DFT results

CsKSn4Cl10 (space group I422)
functional: DFT (PBEsol)
theoretical band gap: 2.9 eV

LaY5Ta2O14 (space group C2/m)
functional: DFT (PBEsol)
electron band mass: 1.86 m_e